V5Se3S in Cm, No. 8 | r²SCAN | formation energy -0.81 eV/atom
AlFeCrW in F-43m, No. 216, point defect Ga_Al, 1 in 8 | r²SCAN (remark: doubtful: the cells may be in different spin or electronic states, so their differences needn't come from the stated change) | substitution energy 0.40 eV